Simulation summary

Sc3Au2Cu(101) in P4/mmm, film 12.6 angstroms in thickness | DFT (LDA) (remark: doubtful: it includes the strain energy of another functional's geometry) | γ_surf: 1.7 J m-2
LaIrSbO(100) in P4/nmm, film 8.4 angstroms in thickness | DFT (r2SCAN) | γ_surf: 1.0 J m-2
In8Sn(110) in I4/mmm, film 20.4 angstroms in thickness | DFT (r2SCAN) | γ_surf: 0.4 J m-2
Ag3GaAl2(010) in Pmmn, film 17.5 angstroms in thickness | r2SCAN-L (remark: doubtful: it includes the strain energy of another functional's geometry) | γ_surf: 0.9 J m-2
copper indium telluride(100) in Pmn2_1, film 8.8 angstroms in thickness | PET-OMat-S+D3(BJ) (machine-learned potential) | γ_surf: 0.5 J m-2
α-TeVO4(001), film 6.0 angstroms in thickness | optPBE-vdW (remark: doubtful: it includes the strain energy of another functional's geometry) | γ_surf: 0.6 J m-2
In3NSb2(100) in I-4m2, film 6.3 angstroms in thickness | HISS+SOC (remark: doubtful: it includes the strain energy of another functional's geometry) | γ_surf: 0.5 J m-2
WPt3Ni in C2/c, (010) surface, 13.7 Å film | DFT (r2SCAN) | γ_surf: 2.4 J m-2
CaLaO4 in Cm, (010) surface, 8.0 Å film | AM05 (remark: doubtful: it includes the strain energy of another functional's geometry) | γ_surf: 0.8 J m-2
CuSnBiTe3(110) in P2_1/m, film 7.7 angstroms in thickness | DFT-PBEsol | γ_surf: 0.3 J m-2
HfNiGe(010) in Pnma, film 9.6 angstroms in thickness | DFT (LDA) (remark: doubtful: it includes the strain energy of another functional's geometry) | γ_surf: 2.5 J m-2
Nb2VWC3(11-20) in R3m, film 7.7 angstroms in thickness | DFT-PBEsol | γ_surf: 3.2 J m-2